Calculations on gaseous PCl2(OtBu) (name: (tert-butoxy)dichlorophosphine) with ωB97M-V without VV10//ωB97X-D3(BJ) (remark: not checked against measurements) yield a rotationally averaged electronic polarisability in the static limit of 16.0 Å³.